Task: estimate the r²SCAN result for rhombohedral Li3PtIn3O8 (R-3m).
Answer: CBM effective mass 0.53 m₀

Q: What does r2SCAN+rVV10 give for monoclinic ThTe2I2 (C2/m)?
A: The CBM effective mass is 0.43 m₀.